{"formula": "SiO2 (amorphous, Si-CH3 coverage 4.1 nm⁻²)", "case": "O atom (in a molecule with no bond to the surface; bonded to C) of intact adsorbed benzaldehyde, coverage 0.69 per nm²", "xc": "r²SCAN ΔSCF on r²SCAN+rVV10 geometries", "remark": "its lab check passed, but had no case like this; one small patch, and a learned potential made the glass; at best metastable, as a reacted form is lower", "BE(O 1s) relative to E_vac of the surface prior to adsorption (single-line experimental calibration) [eV]": 536.30, "O 1s relative binding energy (substrate line set to zero) [eV]": -1.03, "O 1s CLS in the initial-state approximation, relative to the substrate peak [eV]": -0.41, "final-state (screening) contribution to the O 1s binding energy shift from the substrate line [eV]": -0.62}